Calculated properties

At the r2SCAN meta-GGA level, the (0001) surface of Fe3As [P63/mmc] (10.5 Å film) shows a surface energy of 1.35 J/m². At the r²SCAN+D3(BJ) level, a (11-20)-oriented BaSrPdAl surface [R3m] (4.4-Å-thick slab) shows a surface energy of 0.62 J/m². At the DFT (PBEsol) level, the (100) surface of VNi3 [Pmmn] (4.0 Å film) shows a surface energy of 2.55 J/m². At the r²SCAN+SOC level, a (10-10)-oriented YPd2Sn surface [P63/mmc] (7.8-Å-thick slab) shows a surface energy of 1.52 J/m².